First-principles data

La2ZnIn intermetallic in #123, (110) surface, 10.6 Å film
functional: HSE06
computed band gap: 0.0 eV

CdSnWO6 in P42nm, (100) surface, 7.3 Å film
functional: HSE06
computed band gap: 3.9 eV

Sn3GeS4Se4 in #6, atomically thin sheet, 2 layers
functional: HSEsol
computed band gap: 1.2 eV

barium calcium fluoride (BaCaF2) in #166
functional: GAM
computed band gap: 0.0 eV